Ba3V2O8 (R-3m) / r²SCAN / cohesive energy 6.07 eV per atom
spinel ZnGa2O4 / r²SCAN / cohesive energy 4.62 eV per atom
3R-CuInO2 / r²SCAN / cohesive energy 4.32 eV per atom
cubic BaTiO3 (No. 221) / r²SCAN+rVV10 / cohesive energy 6.62 eV per atom
Ag2GeS3 (No. 36) / r²SCAN+rVV10 / cohesive energy 3.55 eV per atom
CuSe3Br (No. 53) / r²SCAN / cohesive energy 2.75 eV per atom
Ba2ZnSi2O7 (No. 15) / r²SCAN / cohesive energy 5.90 eV per atom
Ru2TiSi (No. 225), on the r2SCAN structure / RPA / cohesive energy 6.44 eV per atom
NaAsS2 (P21/c) / r²SCAN+rVV10 / cohesive energy 3.30 eV per atom
ZrI3 (No. 59) / r²SCAN+rVV10 / cohesive energy 3.70 eV per atom
α-KHF2 (No. 140) / r²SCAN+rVV10 / cohesive energy 3.72 eV per atom
BiTeI (No. 156) / r²SCAN+rVV10 / cohesive energy 2.58 eV per atom
celestine (SrSO4) (No. 62) / r²SCAN+rVV10 / cohesive energy 5.22 eV per atom
α-NbO2 (I41/a) / r²SCAN / cohesive energy 6.83 eV per atom; vs experiment: cohesive energy = 6.9272 eV per atom (tetragonal, 0 K)
wurtzite BeO (No. 186) / r²SCAN / cohesive energy 6.30 eV per atom; vs experiment: cohesive energy = 1183.1 kJ/mol (298 K, enthalpy of atomisation at 298.15 K)
SrIn2As2 (No. 194) / r²SCAN+rVV10 / cohesive energy 3.47 eV per atom
jadarite (NaLiHSiB3O8) / r²SCAN+rVV10 / cohesive energy 5.98 eV per atom
α-Ti (No. 194) / r²SCAN / cohesive energy 4.67 eV per atom; vs experiment: cohesive energy = 112.7 kcal/mol (298 K)
Ba2YGaTe5 (No. 36) / r²SCAN / cohesive energy 4.04 eV per atom
rock-salt SrO (Fm-3m) / r²SCAN+rVV10 / cohesive energy 5.44 eV per atom; vs experiment: cohesive energy = 5.2 eV per atom
cubic BaZrO3 / r²SCAN+rVV10 / cohesive energy 7.02 eV per atom
Mg2Pb (Fm-3m) / r²SCAN / cohesive energy 2.24 eV per atom
CoP3 skutterudite / r²SCAN+rVV10 / cohesive energy 4.43 eV per atom
Ti2CS (No. 194) / r²SCAN / cohesive energy 6.40 eV per atom
MoOCl2 (No. 12) / r²SCAN / cohesive energy 4.29 eV per atom
MgB4 (No. 62) / r²SCAN / cohesive energy 5.47 eV per atom
alpha-WCl6 / r²SCAN / cohesive energy 3.29 eV per atom
half-Heusler TiPtSn (F-43m), on the r2SCAN structure / RPA / cohesive energy 5.39 eV per atom
Zr2Ag (No. 139) / r²SCAN / cohesive energy 4.84 eV per atom
marcasite FeTe2 (No. 58) / r²SCAN+rVV10 / cohesive energy 3.41 eV per atom; vs experiment: cohesive energy = 3.02 eV per atom (atomization enthalpy at 298 K, from formation enthalpy)
rutile-type MnF2 / r²SCAN / cohesive energy 4.55 eV per atom; vs experiment: cohesive energy = 294.8 kcal/mol
full-Heusler Pd2HfIn, on the r2SCAN structure / RPA / cohesive energy 4.74 eV per atom